DFT results

orthorhombic PbZrO<sub>3</sub>, point defect K<sub>Zr</sub>, growth conditions chosen to minimise the dopant's formation energy, chemical potentials of -2.17 eV (K) and -9.04 eV (Zr) referenced to the elements | r²SCAN with HSE06 band edges (remark: not converged with the cell's size; not checked against measurements) | formation energy with Fermi level at valence band top (charge +3) 1.98 eV | formation energy with Fermi level at valence band top (charge +2) 2.93 eV | formation energy with Fermi level at valence band top (charge +1) 3.29 eV | formation energy with Fermi level at valence band top (charge -1) 4.92 eV | formation energy with Fermi level at valence band top (charge -3) 6.51 eV | formation energy with Fermi level in mid gap 0.72 eV
B-Ta2O5 (C2/c), Co on Ta's site, in the growth that favours it most, with chemical potentials relative to the elements of -1.77 eV for Co and -8.07 eV for Ta | r²SCAN with HSE06 band edges (remark: not checked against measurements) | formation energy with Fermi level at valence band top (charge -1) 4.94 eV | formation energy with Fermi level at valence band top (charge -2) 6.61 eV | formation energy with Fermi level at valence band top (charge -3) 9.36 eV | formation energy with Fermi level in mid gap 1.87 eV
rhombohedral Bi<sub>2</sub>Te<sub>3</sub> (R-3m), point defect Au<sub>Bi</sub>, μ_Au − μ_Au(elemental) = 0 eV, μ_Bi − μ_Bi(elemental) = 0 eV | r²SCAN+rVV10 with HSE06 band edges (remark: not checked against measurements) | formation energy with Fermi level at valence band top (charge -2) 1.98 eV | formation energy with Fermi level in mid gap 1.14 eV
scandium aluminum nitride ScAl<sub>7</sub>N<sub>8</sub> (Cm), point defect Au<sub>Al</sub>, ordered alloy, Wyckoff position 2a, coordinated by 4 N at an average distance of 1.91 Å, chemical potentials referenced to the elemental phases | HSE06 (remark: not checked against measurements) | formation energy with Fermi level at valence band top (charge -2) 12.57 eV
magnesium zinc oxide MgZnO<sub>2</sub> (Pmc2<sub>1</sub>), point defect Ni<sub>Zn</sub>, atomically ordered alloy, growth limit most favourable to defect formation, nickel and zinc chemical potentials of 0 and -0.75 eV, respectively, measured from the elements | r²SCAN with HSE06 band edges (remark: the host itself is unstable; the chemical potentials are unsure; not checked against measurements) | formation energy with Fermi level at valence band top (charge +1) -0.88 eV | formation energy with Fermi level at valence band top (charge 0) 0.91 eV | formation energy with Fermi level at valence band top (charge -1) 5.43 eV | formation energy with Fermi level in mid gap 0.91 eV
stibnite Sb2S3 (Pnma), N on S's site, on the 4c site with 3 Sb neighbours at a mean 2.75 Å, in the growth that favours it most, with chemical potentials relative to the elements of -1.03 eV for N and -0.53 eV for S | r²SCAN+rVV10 with HSE06 band edges (remark: a lower state may be missing; not checked against measurements) | formation energy with Fermi level at valence band top (charge -1) 3.37 eV | formation energy with Fermi level in mid gap 2.46 eV
indium aluminum phosphide InAlP<sub>2</sub> (P-4m2), point defect B<sub>P</sub>, growth conditions chosen to minimise the dopant's formation energy, chemical potentials of -0.25 eV (B) and -0.76 eV (P) referenced to the elements | r²SCAN with HSE06 band edges (remark: not checked against measurements) | formation energy with Fermi level at valence band top (charge +4) 3.67 eV | formation energy with Fermi level at valence band top (charge +3) 4.13 eV | formation energy with Fermi level at valence band top (charge +2) 4.08 eV | formation energy with Fermi level at valence band top (charge 0) 3.41 eV | formation energy with Fermi level at valence band top (charge -1) 3.92 eV | formation energy with Fermi level at valence band top (charge -2) 5.03 eV
sphalerite (ZnS), point defect P<sub>S</sub>, using elemental reference phases for the atomic chemical potentials | HSE06 (remark: not converged with the cell's size; not checked against measurements) | formation energy with Fermi level at valence band top (charge +1) 2.37 eV
HfZrO4 (P-1), Co on Zr's site, an ordered alloy, in the growth that favours it most, with chemical potentials relative to the elements of -1.77 eV for Co and -9.04 eV for Zr | r²SCAN with HSE06 band edges (remark: not checked against measurements) | formation energy with Fermi level at valence band top (charge +1) 1.96 eV | formation energy with Fermi level at valence band top (charge 0) 2.84 eV | formation energy with Fermi level at valence band top (charge -1) 4.17 eV | formation energy with Fermi level at valence band top (charge -2) 6.57 eV | formation energy with Fermi level at valence band top (charge -3) 11.80 eV | formation energy with Fermi level in mid gap 1.19 eV
luzonite Ga<sub>3</sub>AlAs<sub>4</sub>, point defect Y<sub>Ga</sub>, atomically ordered alloy, growth limit most favourable to defect formation, yttrium and gallium chemical potentials of -2.73 and 0 eV, respectively, measured from the elements | r²SCAN with HSE06 band edges (remark: not checked against measurements) | formation energy with Fermi level at valence band top (charge 0) 2.25 eV | formation energy with Fermi level in mid gap 2.25 eV
gallium aluminum phosphide GaAl<sub>3</sub>P<sub>4</sub> (P-43m), point defect Li<sub>Al</sub>, atomically ordered alloy, growth limit most favourable to defect formation, lithium and aluminum chemical potentials of -1.19 and -1.38 eV, respectively, measured from the elements | r²SCAN with HSE06 band edges + a polaron self-interaction correction (remark: not checked against measurements) | formation energy with Fermi level at valence band top (charge -1) 3.36 eV
zirconium oxide ZrO<sub>2</sub> (P4<sub>2</sub>/nmc), point defect Ni<sub>Zr</sub>, using elemental reference phases for the atomic chemical potentials | HSE06 (remark: a hybrid suits this metal reservoir poorly; not checked against measurements) | formation energy with Fermi level at valence band top (charge +1) 8.40 eV
Ga7AlAs8 (F-43m), Na on Ga's site, an ordered alloy, on the 24g site with 4 As neighbours at a mean 2.46 Å, in the growth that favours it most, with chemical potentials relative to the elements of -0.85 eV for Na and -0.72 eV for Ga | r²SCAN with HSE06 band edges (remark: a lower state may be missing; not checked against measurements) | formation energy with Fermi level at valence band top (charge -1) 3.12 eV | formation energy with Fermi level at valence band top (charge -2) 3.68 eV | formation energy with Fermi level in mid gap 2.20 eV
Si2CN4 (Aea2), Li on Si's site, with chemical potentials relative to the elements of -1.95 eV for Li and -2.98 eV for Si | r²SCAN with HSE06 band edges (remark: the host itself is unstable; the chemical potentials are unsure; not checked against measurements) | formation energy with Fermi level at valence band top (charge -1) 7.47 eV
3C-SiC (F-43m), Nb on C's site, in the growth that favours it most, with chemical potentials relative to the elements of -1.08 eV for Nb and -0.33 eV for C | r²SCAN with HSE06 band edges (remark: not converged with the cell's size; an unsure finite-size correction; not checked against measurements) | formation energy with Fermi level at valence band top (charge +4) 6.27 eV
gallium aluminum phosphide Ga<sub>3</sub>AlP<sub>4</sub> (P-43m), point defect In<sub>Ga</sub>, atomically ordered alloy, growth limit most favourable to defect formation, indium and gallium chemical potentials of 0 and -0.29 eV, respectively, measured from the elements | r²SCAN with HSE06 band edges (remark: not checked against measurements) | formation energy with Fermi level at valence band top (charge 0) 0.18 eV | formation energy with Fermi level in mid gap 0.18 eV